Q: What does r2SCAN meta-GGA give for rhombohedral LaRhB$_2$O$_6$ (R-3)?
A: The rigidity modulus is 46.6 GPa, the Young's modulus (Y) is 128 GPa, the Poisson's ratio ν is 0.37, the density ρ is 5.27 g/cm3, the modulus of hydrostatic compression is 157 GPa and the Ranganathan–Ostoja-Starzewski anisotropy index is 3.2.

Task: estimate the r2SCAN meta-GGA result for rhombohedral ZnTiSbP$_3$O$_{12}$ (R3c).
Answer: principal EFG component V$_{zz}$ at the Zn site -2.76 ×10²¹ V/m², asymmetry parameter of the electric field gradient at Zn 0.00, magnitude of C$_Q$(Zn) 8.13 MHz, frequency of the uppermost Zn NQR line 2.44 MHz, principal EFG component V$_{zz}$ at the Ti site 1.08 ×10²¹ V/m² and asymmetry parameter of the electric field gradient at Ti 0.00

Q: What does r2SCAN meta-GGA give for monoclinic RhSrF$_5$ (C2/c)?
A: The mean Bader effective charge Q$_B$ of Sr is 1.75 e, the mean Bader effective charge Q$_B$ of Rh is 1.72 e and the mean Bader effective charge Q$_B$ of F is -0.69 e.

Task: estimate the r2SCAN meta-GGA result for orthorhombic SnPd$_2$Sb (Pmma).
Answer: enthalpy of formation -0.47 eV/atom